Calculated properties

formula	space group	system	observed	method	formation energy [eV per atom]
HfRhSn	F-43m	-	-	r2SCAN	-0.75
K4MnO3I2	P2_1/m, No. 11	-	-	r2SCAN	-1.83
Li5Tl2	R-3m	-	-	r2SCAN	-0.27
SrAgTeF	P4/nmm	-	-	HSE06	-2.10
TiVP	Pnma, No. 62	-	-	r2SCAN	-1.18
MgPtI4	P21/c	-	-	optB86b-vdW	-0.53
AsO2Cl3	Cc, No. 9	-	-	r2SCAN	-0.58
tin(II) iodide	C2/m, No. 12	-	formation enthalpy = -144 kJ/mol (monoclinic)	r²SCAN+rVV10	-0.52
KCuP2S6	P1, No. 1	-	-	r²SCAN+rVV10	-0.56
Pd3Tl2S2	R-3m, No. 166	-	-	r2SCAN	-0.42
MgH2SO4F2	Pnma, No. 62	-	-	HSE06+D3	-1.94
hexagonal nickel(II) sulfide	-	nonmagnetic calculation	NiS (NiAs type, P63/mmc): formation enthalpy = -92.8 kJ/mol (298 K)	r2SCAN	-0.35
collapsed tetragonal Ca122	I4/mmm, No. 139	nonmagnetic calculation	-	r2SCAN	-0.39
Sr2TeO5	C2/m, No. 12	-	-	PBE	-2.07
Ba10Tb6O15I8	P2/m, No. 10	-	-	r²SCAN+rVV10	-3.02
PbIF	P4/nmm	-	-	vdW-DF-cx	-1.51
Pr8Mn7GeO24	P-1, No. 2	-	-	r²SCAN+U	-2.94
CsCoO3	P6_3/mmc, No. 194	-	-	r2SCAN	-1.20
potassium manganese chloride	Pnma, No. 62	-	KMnCl3 (phase not stated): formation enthalpy = -223.4 kcal/mol (298 K, solution calorimetry)	r²SCAN+U+rVV10	-1.91
SmZn2	Imma, No. 74	-	-	PBE	-0.38
Cs2FeF5	P4/mmm, No. 123	-	-	r²SCAN+U	-2.91
HfSiS	P4/nmm, No. 129	-	-	r2SCAN	-1.26
KCuThSe3	Cmcm, No. 63	-	-	rev-vdW-DF2	-1.34
Sr2CaMgSn2	P2_1/m, No. 11	-	-	HSE06	-0.68